DFT results

GGA-PBEsol run on Pca21-phase Hf₀.₅Zr₀.₅O₂ with silicon on 6.25% of its cation sites and charge-uncompensated vacancies on 3.12% of its O sites, unstressed, one Hf₁₅Zr₁₅Si₂O₆₂ special quasi-random structure, single-domain, long axis labelled 1, positive 3 along the polarization relative to the fluorite parent phase (remark: not checked against measurements; the polar phase is strongly distorted) finished: e31 piezoelectric coefficient = -1.22 C m⁻², e32 piezoelectric coefficient = -1.12 C m⁻², e15 piezoelectric coefficient = -0.14 C m⁻², e24 piezoelectric coefficient = 0.81 C m⁻²
B2GP-PLYP-D3(BJ)//ωB97X-D3(BJ) run on the gas-phase dissociation PtI → Pt + I (remark: not checked against measurements; includes a large, rough spin-orbit shift; a ground state's spin is unsure) finished: bond dissociation energy at 0 K = 2.54 eV
rev-vdW-DF2//r2SCAN+rVV10 run on bare MgO(100), ligand transfer O* + CCl4 → O-CCl3* + Cl*, which hands Cl to a top Mg atom (originally bonded to 5 O), 1.41 nm² cell (remark: not checked against measurements) finished: energy of adsorption before the reaction step (negative if bound) = -0.40 eV
scalar-relativistic ωB97M-V run on an isolated pair of neutral Be and Mg atoms, lowest electronic state found, relative to the separate atoms (remark: not checked against measurements) finished: potential energy of interaction with the atoms 0.05 Å apart = 9946.2 eV, potential energy of interaction with the atoms 0.07 Å apart = 6379.7 eV, potential energy of interaction with the atoms 0.1 Å apart = 3828.2 eV, potential energy of interaction with the atoms 0.125 Å apart = 2698.7 eV, potential energy of interaction with the atoms 0.15 Å apart = 1987.6 eV, potential energy of interaction with the atoms 0.2 Å apart = 1186.7 eV
DFT-LDA run on ilmenite-type DyAlO3, stress-free (remark: not checked against measurements; the ilmenite-type cell's phonons weren't tested) finished: relative energy (perovskite = 0) = 1034.7 meV per formula unit
r2SCAN-D4//ωB97X-D3(BJ) run on gaseous CrOBr3, name: tribromooxochromium (remark: not checked against measurements; the double hybrid and the other functionals disagree; a ground state's spin is unsure) finished: adiabatic ionisation potential (AIP) = 9.13 eV
PBE0-D3(BJ)//ωB97X-D3(BJ) run on gaseous RuS2, name: ruthenium disulfide (remark: not checked against measurements; a ground state's spin is unsure) finished: first adiabatic ionization energy (cation relaxes to a rearranged structure) = 7.69 eV, vertical electron affinity EA_v = 2.46 eV, adiabatic electron affinity EA_ad = 2.66 eV, vertical electron detachment energy of the anion = 2.76 eV
HSE06-D3(BJ)//r2SCAN+rVV10 run on amorphous HfO2 with 6.7 OH per nm², tris(dimethylamino)(methyl)silane adsorbed, 1.19 nm² cell (remark: not checked against measurements; one patch of a glass that a learned potential made) finished: E_ads of the molecule (negative = bound) = -1.34 eV
r2SCAN+rVV10 run on Sc-doped tetragonal (P42/nmc) Hf₀.₅Zr₀.₅O₂ with Sc on 6.25% of cation sites and compensating vacancies on 1.56% of O sites, Hf₁₅Zr₁₅Sc₂O₆₃ SQS supercell, one configuration, matched to the polar phase's (111) plane at +1% biaxial strain, own lowest-energy orientation finished: effective CN of O = 3.3, mean bond length at O sites = 2.138 angstrom
HISS run on an O vacancy with added 2 H near the interface of amorphous Al2O3 on amorphous InGa3Zn2O8, 5.2 Å into the amorphous Al2O3 from interface 1 (remark: one site in one model; shallow levels aren't counted; the passivant doesn't stay bonded at the defect) finished: equilibrium trap charge state with E_F at E_v of a-InGa₃Zn₂O₈ = 4 e, stable defect charge for the Fermi level at the bottom of the conduction band of amorphous InGa₃Zn₂O₈ = 2 e
LC-ωPBE run on a Ga dangling bond (backed by three N) near the interface of Si3N4 on the polar faces of Al0.25Ga0.75N, 0.6 Å into the Al0.25Ga0.75N from interface 1, the metal face, (0001), of Al0.25Ga0.75N against Si3N4, total charge 0, reaction: Ga• + H2 → Ga-H + H (remark: one path at one site in one model; the released atom ends up bonded, not free; an end point may not be fully relaxed; more than one step, with one saddle converged; the path dips below its start; not checked against measurements) finished: E_a (forward) = 0.35 eV
HSE06 on r2SCAN+rVV10 geometries run on an NbOI2-type monolayer of NbOBr2, at +4% strain along the halogen-bridged axis with the other axis held, uniform polarization reversal at fixed lattice (remark: not checked against measurements; not at this method's own saddle) finished: switching barrier = 31.89 meV per 8-atom cell
RPBE//rev-vdW-DF2 run on reaction cyclo[CCCHCHCH]* → CHCHCHCC* on Ni/Si-terminated NiSi(111) precovered with 13.0 Si per nm², surface cell area 1.16 nm² (remark: not checked against measurements) finished: ΔE_r (each adsorbed species calculated separately) = 1.18 eV
r2SCAN meta-GGA run on a regular As-As bond near the interface of Al2O3 on As-terminated In0.5Ga0.5As(001), 1.2 Å into the In0.5Ga0.5As from interface 1, the upper As-terminated (001) face of In0.5Ga0.5As against Al2O3, total charge +1, reaction: among the atoms of As-H-As, a step that breaks As-As and As-H and forms As-As, O-H and Al-O (remark: one path at one site in one model; a more direct path may be much lower; more than one step, with one saddle converged; the products have a lower arrangement; not checked against measurements) finished: reverse barrier = 0.25 eV
detailed balance with unit sticking on rev-vdW-DF2 run on Si-terminated hexagonal MoSi₂(101̄1) with adsorbed MoOI₄ (remark: this method missed its lab check on binding energies) finished: log10 k_des(200 °C) in s⁻¹ = -22.8, log10 k_des(300 °C) in s⁻¹ = -15.6, log10 k_des(400 °C) in s⁻¹ = -10.5
r2SCAN meta-GGA run on polar orthorhombic (Pca21) Hf₀.₅Zr₀.₅O₂ with Mn on 3.12% of the cation sites and compensating vacancies on 1.56% of the O sites, unstressed, one Zr₁₆Hf₁₅MnO₆₃ SQS, uniform polarization inversion, polar → tetragonal → reversed polar (remark: not checked against measurements) finished: polarization reversal barrier = 50.2 meV per formula unit, energy difference between the reversed and initial states at fixed dopant positions = 11.4 meV per formula unit, ½ΔP on switching, c-axis component = 48.0 μC cm⁻²